Simulation summary

We ran DFT-LDA on Ba2BiNbO6 [P4/mmm] (at 6 GPa) (remark: doubtful) and found that its density of states within about 0.2 eV of the Fermi energy is 0.132 states/eV per atom.
When IrMn$_{3}$Mo$_{3}$Pd [Pm, no. 6] is calculated with DFT-LDA, the density of states within about 0.2 eV of the Fermi energy is 1.169 states/eV per atom.
We ran DFT (PBE) on AlNi$_{6}$Ru [P4/mmm, no. 123] and found that its density of states within about 0.2 eV of the Fermi energy is 1.081 states/eV per atom, its degree of spin polarisation around E$_{F}$ is -19.62 % and its maximum spin magnetic moment on a single atom is 1.300 μB.
We ran vdW-DF-C09 on Ge2SbGaTe5 [P3m1] (+2% biaxial strain in the (0001) plane) (remark: doubtful) and found that its density of states within about 0.2 eV of the Fermi energy is 0.225 states/eV per atom.
We ran DFT-LDA on GaAlNAs [Pmm2] (remark: doubtful) and found that its density of states within about 0.2 eV of the Fermi energy is 0.124 states/eV per atom.
When AsN$_{2}$Th$_{2}$ [I4/mmm, no. 139] (at 2 GPa) is calculated with r²SCAN+SOC, the density of states within about 0.2 eV of the Fermi energy is 0.509 states/eV per atom.
When N$_{5}$NbZr$_{4}$ [Immm, no. 71] is calculated with DFT (PBE), the density of states within about 0.2 eV of the Fermi energy is 0.373 states/eV per atom.
When NbS$_{4}$V [P$\bar{6}$m2, no. 187] is calculated with PBE+D3(BJ), the density of states within about 0.2 eV of the Fermi energy is 0.626 states/eV per atom, the degree of spin polarisation around E$_{F}$ is -19.51 % and the maximum spin magnetic moment on a single atom is 0.812 μB.
When ordered Hf$_{0.25}$Ti$_{0.75}$Si$_{0.5}$Ge$_{0.5}$ [Pm, no. 6] (uniaxial [100] strain of -3.6%, laterally clamped) is calculated with DFT (PBE), the density of states within about 0.2 eV of the Fermi energy is 0.280 states/eV per atom, the strain energy is 19.44 meV atom⁻¹ and the tension-positive uniaxial stress is -10.98 GPa.
When N$_{3}$NbTa$_{5}$ [Cm, no. 8] ((001)-plane biaxial strain: +2%, cell clamped out of plane) is calculated with DFT (PBE), the density of states within about 0.2 eV of the Fermi energy is 0.383 states/eV per atom, the strain energy is 19.42 meV atom⁻¹ and the average in-plane normal stress (+ tensile, − compressive) is 11.33 GPa.
We ran DFT-LDA on LuCoGa5 [P4/mmm] (-3% uniaxial strain along [001], other dimensions held) and found that its density of states within about 0.2 eV of the Fermi energy is 0.263 states/eV per atom, its strain energy is 9.798 meV atom⁻¹ and its tension-positive uniaxial stress is -6.899 GPa.
We ran PBE+D3 on Cd$_{2}$MgTe$_{3}$ [Immm, no. 71] (remark: doubtful) and found that its density of states within about 0.2 eV of the Fermi energy is 0.285 states/eV per atom.